## Mg3HfRh8 in P3m1
r2SCAN+rVV10+SOC results
heat of formation: -0.39 eV per atom

## AlNbO4 in Cmcm
DFT-PBEsol results
remark: doubtful: two programs disagree under PBEsol
heat of formation: -2.75 eV per atom

## Ti3GaC in Pm-3m
rSCAN results
remark: doubtful: it includes the strain energy of another functional's geometry
heat of formation: -0.73 eV per atom

## In2GaBSb4 in I-42m
DFT-r2SCAN results
heat of formation: 0.02 eV per atom